Computed values

Compound, System, Functional, Length of the new Cl-Ca bond in the product [Å]
CaF2(111), "ligand transfer F* + SiHCl(CH3)2 → Cl* + SiHF(CH3)2, which hands Cl to a top Ca atom (originally bonded to 7 F), 1.52 nm² cell", r²SCAN+rVV10, 2.81